Simulation summary

## Mo(110) surface with a 1/2 ML (2×1) oxygen overlayer in threefold sites, C atom (bonded to 2 H and 2 C; C-C 1.52 Å) of intact adsorbed BuSH, 0.89 nm⁻² coverage
PBEsol ΔSCF on r2SCAN+rVV10 geometries results
remark: not checked against measurements; at best metastable, as a reacted form is lower; the hole is probably overscreened in this small cell
core-level C 1s binding-energy shift (relative to C bonded to 2 H and 2 C in gaseous BuSH, 1.52 and 1.53 Å from its heavy neighbours, after adding the adsorbate-free surface's work function): -0.66 eV

## hydroxylated α-cristobalite SiO<sub>2</sub>(101) (single silanols, 4.9 OH/nm²), C atom (in a molecule with no bond to the surface; bonded to 2 C and N) of intact adsorbed aniline, 0.61 nm⁻² coverage
HSE06 ΔSCF on r2SCAN+rVV10 geometries results
remark: not checked against measurements
C 1s XPS chemical shift with respect to aniline in the gas phase (C bonded to N and 2 C): 0.20 eV

## pristine Ru(0001), C atom (in C9H10O3Ru; bonded to O and Ru, and to 3 Ru of the surface) of reacted tricarbonyl(2,3-dimethylbutadiene)ruthenium (split into C8H10O2Ru (on Ru) and CO (on Ru)), 0.99 nm⁻² coverage
r2SCAN ΔSCF on r2SCAN+rVV10 geometries results
remark: not checked against measurements; other products may be lower
chemical shift ΔE<sub>b</sub> of the C 1s photoelectron line, aligned to vacuum by adding the pre-adsorption work function and referred to C attached to O and Ru in gas-phase Ru(dmbd)(CO)<sub>3</sub>: -2.86 eV
initial-state part of the C 1s shift (relative to C bonded to O and Ru in gaseous Ru(dmbd)(CO)3, after adding the adsorbate-free surface's work function): 0.40 eV
final-state (screening) part of the C 1s shift (relative to C bonded to O and Ru in gaseous Ru(dmbd)(CO)3, after adding the adsorbate-free surface's work function): -3.26 eV

## β-Si<sub>3</sub>N<sub>4</sub>, complex formed by C on the N site and a N vacancy (C<sub>N</sub>–V<sub>N</sub>), charge 0, on the N site with 3 Si at 1.73 Å and the N site with 3 Si at 1.73 to 1.74 Å, atom: C with 3 Si at 1.68 to 1.77 Å, part of the defect
r2SCAN ΔSCF results
remark: such values missed their lab check
C 1s core-level binding energy shift relative to substitutional C on the Si site in charge state 0: -7.60 eV
initial-state term of ΔE<sub>B</sub>(C 1s) (reference: C on the Si site, defect charge 0): -7.18 eV
final-state screening term in ΔE<sub>B</sub>(C 1s) relative to C_Si(q = 0): -0.42 eV

## bare RuAl(110), C atom (bonded to 2 H and C, and to 2 Ru of the surface) of intact adsorbed C2H4, coverage 1.00 per nm²
RPBE ΔSCF on r2SCAN+rVV10 geometries results
remark: not checked against measurements
C 1s binding energy shift with respect to C bound to 2 H and another C in gaseous C<sub>2</sub>H<sub>4</sub> (adsorbate-free surface's work function added): -1.74 eV

## silicon (100) surface in the 2×1 reconstruction with one hydrogen atom bonded to each dimer atom, C atom (in C9H17HfN2; bonded to H, 2 C and Hf; one of 5 alike) of the adsorbed product of the step Si-H* + HfCp(NMe2)3 → Si-Hf(C5H5)(NMe2)2* + HNMe2, 0.85 nm⁻² coverage
r2SCAN ΔSCF on r2SCAN+rVV10 geometries results
remark: not checked against measurements; the product may have lower forms
C 1s core-level shift (CLS) referenced to the C atom with H, 2 C and Hf neighbors in an isolated HfCp(NMe2)3 molecule: -0.30 eV
initial-state part of the C 1s shift (relative to C bonded to H, 2 C and Hf in gaseous HfCp(NMe2)3): 0.97 eV
final-state (screening) part of the C 1s shift (relative to C bonded to H, 2 C and Hf in gaseous HfCp(NMe2)3): -1.27 eV

## clean (010) face of orthorhombic NiSi (Pnma, shortest axis b), C atom (in C3H5O; bonded to 2 H and 2 C) of reacted EtCOOH (split into C3H5O (on Ni and Si) and OH (on Si)), 0.89 nm⁻² coverage
PBEsol ΔSCF on r2SCAN+rVV10 geometries results
remark: not checked against measurements; the thin slab distorts; the surface is metastable, as it has a lower form; other products may be lower
core-level C 1s binding-energy shift (relative to C bonded to 2 H and 2 C in gaseous EtCOOH, after adding the adsorbate-free surface's work function): -2.33 eV

## pristine Ir(111), C atom (in C9H17N2Zr; bonded to 3 H and N; one of 4 alike) of reacted ZrCp(NMe2)3 (split into C9H17N2Zr (on Ir) and C2H6N (on Ir)), 0.98 nm⁻² coverage
r2SCAN ΔSCF on r2SCAN+rVV10 geometries results
remark: not checked against measurements; other products may be lower
C 1s binding energy plus the adsorbate-free surface's work function, minus the 1s binding energy of C bonded to 3 H and N in gas-phase ZrCp(NMe2)3: -0.12 eV
initial-state part of the C 1s shift (relative to C bonded to 3 H and N in gaseous ZrCp(NMe2)3, after adding the adsorbate-free surface's work function): 2.23 eV
final-state (screening) part of the C 1s shift (relative to C bonded to 3 H and N in gaseous ZrCp(NMe2)3, after adding the adsorbate-free surface's work function): -2.35 eV

## clean (100) surface of TiN, C atom (bonded to 2 F and C, and to Ti of the surface; one of 2 alike) of intact adsorbed hexafluorobutadiene, 0.86 nm⁻² coverage
r2SCAN ΔSCF on r2SCAN+rVV10 geometries results
remark: not checked against measurements; partly dissociated, with a bond stretched by over 18%; at best metastable, as a reacted form is lower
C 1s binding energy shift with respect to C bound to 2 F and another C in gaseous C<sub>4</sub>F<sub>6</sub> (adsorbate-free surface's work function added): -6.05 eV
initial-state C 1s CLS vs C bonded to 2 F and C in C<sub>4</sub>F<sub>6</sub>(g), with the adsorbate-free surface work function Φ added: -3.04 eV
final-state term of the C 1s CLS (ref. C bound to 2 F and C in C<sub>4</sub>F<sub>6</sub> gas, adsorbate-free surface WF added): -3.01 eV

## OH-terminated amorphous Al<sub>2</sub>O<sub>3</sub> (7.2 OH nm⁻²), C atom (in C2H4O; bonded to H, O and C, and to O of the surface) of reacted MeCHO (bonded to the surface, from which H2O came loose), 0.90 nm⁻² coverage
HSE06 ΔSCF on r2SCAN+rVV10 geometries results
remark: not checked against measurements; one small patch, and a learned potential made the glass; the surface is metastable, as it has a lower form; other products may be lower
core-level C 1s binding-energy shift (relative to C bonded to H, O and C in gaseous MeCHO): -1.36 eV

## polar-face SiO<sub>2</sub>/4H-SiC interface model 4, C atom (bonded to 3 Si at 1.78 to 1.79 Å; 2.1 Å from the defect's centre; 6.0 Å into the 4H-SiC from the interface at the C face (000-1) of 4H-SiC) at a Si vacancy (charge -3; spin moment 1 μB; 3.9 Å into the 4H-SiC from the interface at the C face (000-1) of 4H-SiC) in a stack
r2SCAN ΔSCF on HSE06 geometries results
remark: atoms' shifts narrowly missed their lab check; one small model of the interface; the mean of any spin-split line
E<sub>B</sub>(C 1s, with defect) − E<sub>B</sub>(C 1s, same atom without defect): -3.00 eV

## hydroxylated monoclinic ZrO2(-111), with 4.5 bridging OH per nm², C atom (bonded to 2 O and C) of intact adsorbed acetic acid, coverage 0.75 per nm²
r2SCAN ΔSCF on r2SCAN+rVV10 geometries results
remark: not checked against measurements; at best metastable, as a reacted form is lower; a bond of the surface opens; less sure, as electrons probably drifted into a level that the hole pulls down
chemical shift ΔE<sub>b</sub> of the carbon 1s binding energy relative to carbon bonded to 2 oxygen atoms and to carbon in AcOH vapour: -1.50 eV
C 1s BE shift due to final-state effects (ref. C bound to 2 O and C in AcOH vapour): -1.81 eV

## clean Ge(100)-p(2×2) with buckled dimers, C atom (in C2H6In; bonded to 3 H and In; one of 2 alike) of reacted InMe3 (split into C2H6In (on Ge) and CH3 (on Ge)), 0.78 nm⁻² coverage
PBEsol ΔSCF on r2SCAN+rVV10 geometries results
remark: not checked against measurements; other products may be lower
C 1s CLS (ref.: C bonded to 3 H and In in InMe3 gas): -0.97 eV

## HfZrO4 [Pc], C on O's site next to a vacancy of O, polar orthorhombic phase, Hf and Zr in alternate (001) planes, charge 0, on the O site with 2 Zr at 2.03 to 2.16 Å and 1 Hf at 2.13 Å and the O site with 2 Zr at 2.04 to 2.16 Å and 1 Hf at 2.13 Å, atom: C with 2 Zr at 2.11 to 2.18 Å, 2 Hf at 2.20 to 2.32 Å and 2 O at 2.63 to 2.67 Å, part of the defect
r2SCAN ΔSCF results
remark: such values missed their lab check
C 1s core-level binding energy shift relative to substitutional C on the O site in charge state -2: 1.14 eV
initial-state term of ΔE<sub>B</sub>(C 1s) (reference: C on the O site, defect charge -2): 1.25 eV
final-state screening term in ΔE<sub>B</sub>(C 1s) relative to C_O(q = -2): -0.11 eV

## pristine Cu(111), C atom (bonded to 3 H and C; one of 4 alike) of intact adsorbed SiH3(NiPr2), 1.14 nm⁻² coverage
RPBE ΔSCF on r2SCAN+rVV10 geometries results
remark: not checked against measurements; at best metastable, as a reacted form is lower; the hole is probably overscreened in this small cell
C 1s binding energy shift with respect to C bound to 3 H and another C in gaseous SiH<sub>3</sub>(NiPr<sub>2</sub>) (adsorbate-free surface's work function added): -1.07 eV

## 4H-SiC, interstitial Ta (Ta<sub>i</sub>), 4H polytype, charge -1, atom: C with 4 Si at 1.86 to 2.03 Å and 1 Ta at 2.37 Å, 2.4 Å from the defect
r2SCAN ΔSCF results
remark: such values missed their lab check
C 1s BE shift referenced to the same crystallographic site in the pristine host: -0.10 eV
C 1s BE shift referenced to the mean over C sites in the pristine host: -0.08 eV
initial-state contribution to the C 1s core-level shift relative to the same site in the perfect crystal: 0.17 eV
final-state contribution to the C 1s core-level shift relative to the same site in the perfect crystal: -0.27 eV